Simulation summary

r2SCAN+rVV10 gives the etch step *Ga + *OH + HF(g) → *Ga-F + H2O(g) (HF turning OH into H2O; once the site has reacted with 1 HF) on adsorbate-free β-Ga2O3(010) (1.37 nm² cell) (remark: the surface is metastable, as it has a lower form) a Ga-F distance at the transition state (a bond that the reaction forms) of 2.08 Å, a O-H distance at the transition state (a bond that the reaction forms) of 1.44 Å, a scissile F–H bond length in the transition structure of 1.01 Å, an O-Ga bond length at the saddle point, shorter of two broken bonds of 1.93 Å and a transition-state O-Ga bond length, longer of the two bonds broken of 2.24 Å.